First-principles data

r²SCAN+D3(BJ) gives ordered HfPt2Se4Te0.5S1.5 [P1] (remark: doubtful: it includes the strain energy of another functional's geometry) an energy of mixing from HfPt2Se4Te2 and HfPt2Se4S2 in the Cm structure of 34.48 meV/atom.